| compound | method | r(Zn–N) for the bond formed in the first product [Å] | Zn-N Mayer BO (bond formed, product 1) | Hirshfeld atomic charge of zinc in product 1 [e] | r_H–Cl (new bond in product 2) [Å] | Mayer bond order (MBO) of the newly formed H–Cl bond in the second product |
|---|---|---|---|---|---|---|
| the gas-phase protolysis ZnCl2 + (CH3)3CNH2 → Zn((CH3)3CNH)Cl + HCl | ωB97X-D3(BJ) | 1.80 | 1.06 | 0.52 | 1.28 | 0.99 |